Simulation summary

[HISS] SnIn₃(100) surface [I4/mmm], 7.0 Å thick (remark: doubtful): density of states N(E) averaged over approximately EF ± 0.2 eV = 0.502 states/eV per atom
[LDA] PbCsI₃ [Cmcm]: calculated widest gap in the density of states around EF = 2.235 eV, calculated HOMO-LUMO gap = 2.235 eV
[HSE06+D3] Mo₂Sn₂S₅Se₃ [Cm], 2D sheet, layer count 1 (remark: doubtful): VBM depth below vacuum = 5.9 eV
[r²SCAN] MoTi₃C₃N(112̄0) surface [R3m], 4.5 Å thick: average nearest-neighbor distance ⟨dNN⟩ = 2.055 angstrom, slab thickness d between the centres of the outermost atoms = 3.179 angstrom, shortest nearest-neighbor distance = 1.999 angstrom
[PET-OMat-S (machine-learned potential)] Pt₂Ti₂Se₅Te₃ [P3m1], neutral selenium vacancy (site 1 of 5), pure-element reservoirs, 36-atom supercell (remark: doubtful: it includes the strain energy of another functional's geometry): ΔEf = 1.4 eV
[r²SCAN] In₆AsSb₅ [P1], gallium replacing indium (site 3 of 6), site fraction 1/18: calculated HOMO-LUMO gap = 0.000 eV
[r²SCAN] TaNb2MoW12 [Fmmm]: mean separation ⟨d⟩ between tantalum and its 8 closest neighbors = 2.765 angstrom
[revPBE0] Hg₄BeMgS₆ [Cm]: calculated bandgap = 2.4 eV